First-principles data

| compound | symmetry | system | lab value | method | remark | result |
|---|---|---|---|---|---|---|
| delafossite CuGaO2 | R-3m | - | density = 6.034 g/cm³ (X-ray) | r2SCAN meta-GGA | - | density 6.30 g/cm3; E_hull (compound itself excluded from the hull) -16 meV atom⁻¹; cohesive energy E_c 4.61 eV/atom |
| TiTa₂W | Fm3̄m | - | - | r2SCAN+rVV10 | the magnetic order is undecided | magnetization M 0.00 μ_B/atom |
| MgH₂ | I4₁/amd | carriers: holes | - | a model fitted to full electron-phonon transport (PBEsol, on bands fitted to HSE06's) | - | maximum p-type power factor (direction-averaged, from a model fitted to full matrix elements) 16 μW/(cm K²) |
| Li3CrF4 | P4/mmm | - | - | r2SCAN+U | - | formation energy per atom -2.57 eV/atom |